DFT results

Calculations on Ti(N(CH3)2)4 adsorbed on Si-terminated C54-TiSi2(111) precovered with 5.5 I per nm² (1.82 nm² cell) with rev-vdW-DF2 yield a longest Ti–N bond in the adsorbed species of 1.96 Å and a longest C–N bond in the adsorbed species of 1.45 Å.